At the r2SCAN level, tetragonal Y3AgZn2 (space group #123) shows a near-Fermi-level density of states (DOS, window half-width ≈ 0.2 eV) of 0.776 states/eV per atom.
At the LDA level, the (001) surface of YGe (space group I41/amd) (10.6 Å film) shows a near-Fermi-level density of states (DOS, window half-width ≈ 0.2 eV) of 0.759 states/eV per atom.
At the LDA level, a (11-20)-oriented film of Au2InSn (about 8 Å thick (on the ordered crystal's own axes)) shows a near-Fermi-level density of states (DOS, window half-width ≈ 0.2 eV) of 0.395 states/eV per atom.
At the PBEsol level, a (010)-oriented monoclinic Au9Sn surface (space group #12) (8.3 Å film) shows a near-Fermi-level density of states (DOS, window half-width ≈ 0.2 eV) of 0.346 states/eV per atom.
According to HSE06, a (100)-oriented tetragonal SrMg2PtGe surface (space group #107) (4.4 Å film) (remark: doubtful) has a near-Fermi-level density of states (DOS, window half-width ≈ 0.2 eV) of 0.336 states/eV per atom.
According to r2SCAN, the (100) surface of NbMn4P2 (space group P42/mnm) (10.0 Å film) has a near-Fermi-level density of states (DOS, window half-width ≈ 0.2 eV) of 0.610 states/eV per atom, a spin polarisation near the Fermi level of -9.94 % and a maximum atom-resolved spin moment of 4.161 μ_B.
At the HSE06 level, the (101) surface of MgTaN2 (space group I41/amd) (7.7 Å film) shows a near-Fermi-level density of states (DOS, window half-width ≈ 0.2 eV) of 0.129 states/eV per atom.
At the HSEsol level, tetragonal Sc5Co4Ga (space group #123) shows a near-Fermi-level density of states (DOS, window half-width ≈ 0.2 eV) of 0.311 states/eV per atom, a spin polarisation near the Fermi level of 1.85 % and a maximum atom-resolved spin moment of 1.538 μ_B.
According to PBEsol, the (100) surface of LaIrGeN (space group P4/nmm) (6.0 Å film) has a near-Fermi-level density of states (DOS, window half-width ≈ 0.2 eV) of 0.592 states/eV per atom.
According to PBEsol, SrAg2In5 (space group Immm) has a near-Fermi-level density of states (DOS, window half-width ≈ 0.2 eV) of 0.318 states/eV per atom, a polycrystalline shear modulus in the Voigt-Reuss-Hill approximation of 21.29 GPa, a Hill Young's modulus EH of 56.33 GPa, a Voigt-Reuss-Hill Poisson ratio ν_VRH of 0.323, a speed of sound (longitudinal, polycrystalline) of 3.308 km s⁻¹ and a transverse wave speed cT in a polycrystalline solid of 1.692 km s⁻¹.
According to r2SCAN+SOC, a (110)-oriented tetragonal Ti2WRu surface (space group #123) (4.3 Å film) has a near-Fermi-level density of states (DOS, window half-width ≈ 0.2 eV) of 1.206 states/eV per atom.
According to r2SCAN, a (0001)-oriented film of V3Ru2Fe2 (about 12 Å thick (on the ordered crystal's own axes), with Cu for the outermost Fe) (remark: doubtful: the cells may be in different spin or electronic states, so their differences needn't come from the stated change) has a near-Fermi-level density of states (DOS, window half-width ≈ 0.2 eV) of 0.737 states/eV per atom and a spin polarisation near the Fermi level of -23.49 %.
At the PBEsol+SOC level, a (0001)-oriented film of Pt3Au2 (about 12 Å thick ({111} on the underlying cubic axes)) shows a near-Fermi-level density of states (DOS, window half-width ≈ 0.2 eV) of 0.877 states/eV per atom.
At the HISS level, a (110)-oriented tetragonal Mg4Sc3Ag surface (space group #123) (12.3 Å film) shows a near-Fermi-level density of states (DOS, window half-width ≈ 0.2 eV) of 0.640 states/eV per atom.
According to r2SCAN+D3(BJ)-ATM+SOC, a (101)-oriented tetragonal HfTa4Nb5 surface (space group #123) (12.9 Å film) has a near-Fermi-level density of states (DOS, window half-width ≈ 0.2 eV) of 1.148 states/eV per atom.
At the r2SCAN level, a (111)-oriented cubic Y6In2N surface (space group #225) (11.1 Å film) shows a near-Fermi-level density of states (DOS, window half-width ≈ 0.2 eV) of 1.067 states/eV per atom.
According to PBEsol, a (010)-oriented orthorhombic Pd2PtGe2 surface (space group #36) (6.8 Å film) has a near-Fermi-level density of states (DOS, window half-width ≈ 0.2 eV) of 0.401 states/eV per atom.
According to PBEsol, a (010)-oriented triclinic PdGaF6 surface (space group #2) (3.7 Å film) has a near-Fermi-level density of states (DOS, window half-width ≈ 0.2 eV) of 1.929 states/eV per atom.
According to r2SCAN+rVV10, a (010)-oriented orthorhombic Ni2CuAl4 surface (space group #38) (5.5 Å film) (remark: doubtful: the cells may differ in a second way, such as a distortion that only some of them made, so their differences needn't come from the stated change) has a near-Fermi-level density of states (DOS, window half-width ≈ 0.2 eV) of 0.419 states/eV per atom.
According to PBEsol, a (110)-oriented tetragonal Nb8Ni surface (space group #139) (13.5 Å film) has a near-Fermi-level density of states (DOS, window half-width ≈ 0.2 eV) of 1.132 states/eV per atom.
According to PBEsol, trigonal SrMgAg2In2 (space group #164) has a near-Fermi-level density of states (DOS, window half-width ≈ 0.2 eV) of 0.428 states/eV per atom.
According to HSE06, a (001)-oriented film of Hf2Ta3 (about 9 Å thick ({433} on the underlying cubic axes), with Sc for the outermost Hf) has a near-Fermi-level density of states (DOS, window half-width ≈ 0.2 eV) of 0.795 states/eV per atom.
At the PBEsol level, a (100)-oriented tetragonal Ag8Al surface (space group #139) (4.3 Å film) (remark: doubtful) shows a near-Fermi-level density of states (DOS, window half-width ≈ 0.2 eV) of 0.252 states/eV per atom.
According to PBEsol, a (010)-oriented monoclinic Ag3Zn2F8 surface (space group #12) (9.6 Å film) has a near-Fermi-level density of states (DOS, window half-width ≈ 0.2 eV) of 0.473 states/eV per atom.
According to r2SCAN, a (10-10) film of Hf6Sb2As (about 13 Å thick (on the ordered crystal's own axes), with Nb for the outermost Hf) has a near-Fermi-level density of states (DOS, window half-width ≈ 0.2 eV) of 0.653 states/eV per atom.
At the LDA level, trigonal TaCrN (space group #157) shows a near-Fermi-level density of states (DOS, window half-width ≈ 0.2 eV) of 0.670 states/eV per atom.
At the PBEsol level, a (001)-oriented film of Pt2Cu (about 11 Å thick) shows a near-Fermi-level density of states (DOS, window half-width ≈ 0.2 eV) of 1.443 states/eV per atom.
At the r2SCAN+rVV10 level, a (11-20)-oriented rhombohedral NiAgCu5 surface (space group #160) (3.9 Å film) (remark: doubtful) shows a near-Fermi-level density of states (DOS, window half-width ≈ 0.2 eV) of 0.377 states/eV per atom and a spin polarisation near the Fermi level of -30.37 %.
At the PBEsol level, hexagonal Zr2N2Te (space group #194) shows a near-Fermi-level density of states (DOS, window half-width ≈ 0.2 eV) of 0.123 states/eV per atom, a polycrystalline shear modulus in the Voigt-Reuss-Hill approximation of 65.31 GPa, a Hill Young's modulus EH of 169.9 GPa, a C11 of 235.7 GPa, a C12 of 133.7 GPa and a C13 of 84.95 GPa.
At the HSE12 level, a (100)-oriented film of Ni2AgSn (about 9 Å thick ({0001} on the underlying hexagonal axes), with Bi for the outermost Sn) shows a near-Fermi-level density of states (DOS, window half-width ≈ 0.2 eV) of 0.226 states/eV per atom.
According to AM05, a (001)-oriented surface of cubic vanadium (V) (space group #227) (8.0 Å film) has a near-Fermi-level density of states (DOS, window half-width ≈ 0.2 eV) of 1.194 states/eV per atom.
According to r2SCAN+D3(BJ), the (11-20) surface of LaAuSi (space group P-6m2) (10.8 Å film) has a near-Fermi-level density of states (DOS, window half-width ≈ 0.2 eV) of 0.592 states/eV per atom.